{"formula": "Mo(110) slab with a p(2×1) array of O adatoms in threefold-coordinated hollows (½ monolayer)", "case": "surface Mo atom (bonded to O, H and 10 Mo; 1.2 Å below the adsorbate-free surface's top heavy atom; one of 2 alike) beside reacted SiH4 (split into SiH3 (on O) and H (on Mo)), adsorbed at a surface density of 0.89 × 10¹⁴ per cm²", "xc": "RPBE ΔSCF on r2SCAN+rVV10 geometries", "remark": "its lab check passed, but had no case like this; other products may be lower", "Mo 3d5/2 core-level binding energy relative to EF (calibrated against one experimental peak) [eV]": 228.00, "Mo 3d5/2 core-level shift with respect to the substrate line [eV]": 0.10}